formula; case; functional; remark; log10 of the forward rate constant in s⁻¹ at 200 °C, per site at unit coverages; log10 of the forward rate constant in s⁻¹ at 300 °C, per site at unit coverages; log10 of the forward rate constant in s⁻¹ at 400 °C, per site at unit coverages
reaction Rh(EtCp)(chd)* + O* → Rh(cyclo[C(CHCH3)CHCHCHCH])(chd)* + OH* on Rh(111) precovered with 7.6 O per nm²; 1.57 nm² cell, chd: 1,3-cyclohexadiene; harmonic transition-state theory on rev-vdW-DF2; "this method missed its lab check on clean surfaces' barriers; the layer rearranges into a lower form than its reference; includes a transfer of charge that depends on the cell, and is probably overstated; the layer has a lower arrangement that the search missed; the search may have missed a lower arrangement of the layer; may be too fast, as any rise to the separated fragments isn't counted"; 5.1; 6.5; 7.5